DFT results

When the reaction O-Mo(NtBu)2(NMe2)* + H → O-Mo(NtBu)2* + HNMe2 (ligand's removal by a hydrogen atom; following O-H* + Mo(NtBu)2(NMe2)2 → O-Mo(NtBu)2(NMe2)* + HNMe2; the grafted Mo is bonded to one O of the surface) on α-cristobalite SiO2(101) with 4.9 single Si-OH groups per nm² (surface cell area 1.63 nm²) is calculated with rev-vdW-DF2//r²SCAN+rVV10 (remark: not checked against measurements), the E_TS − E(separated reactants) is -0.69 eV, the reverse activation barrier measured from the adsorbed final state is 1.32 eV and the maximum uphill energy along the full pathway through desorption, from any state to any later one is 1.35 eV. We ran LAK on r²SCAN geometries on an O atom (bonded to 3 In and 1 Zn; 3.36 Å from the defect) at interstitial H (charge -1; as H on metal; nearest metals In at 1.8 Å, In at 2.3 Å, In at 2.4 Å, Zn at 2.7 Å and In at 3.4 Å) in amorphous In-Ga-Zn oxide (In:Ga:Zn = 5:1:3) (remark: such values missed their lab check; a learned potential made the glass; usually not the lowest form at this charge; includes a lasting rearrangement of the glass) and found that its ¹⁷O NMR quadrupolar coupling parameter C_Q is 2.39 MHz.